Task: estimate the DFT-PBEsol result for LuScAu2Sn2 (P-4m2, no. 115) (remark: doubtful: it includes the strain energy of another functional's geometry).
Answer: energy of mixing from ScAuSn and LuAuSn in the F-43m structure 3.410 meV/atom